Calculations on rhombohedral Ba3ClF5 (#160) with DFT-r2SCAN yield a volume of 21 Å³ per atom. With DFT-r2SCAN, we obtain for orthorhombic TaO(AsO4) (#29) a volume of 15 Å³ per atom. Calculations on tetragonal ordered K0.5Na0.5RuAs (#99) with r2SCAN+rVV10 yield a volume of 21 Å³ per atom. Calculations on tetragonal BaBr2·2H2O (#129) with DFT-r2SCAN yield a volume of 17 Å³ per atom. Calculations on orthorhombic Fe3Pd2CuSb3 (#67) with DFT-r2SCAN yield a volume of 17 Å³ per atom. Calculations on monoclinic AgAuO2 (#12) with r2SCAN+rVV10 yield a volume of 14 Å³ per atom. Calculations on tetragonal Ti5NiSb2 (#140) with DFT-r2SCAN yield a volume of 17 Å³ per atom. With DFT-r2SCAN, we obtain for orthorhombic Zr2ON2 (#45) a volume of 13 Å³ per atom.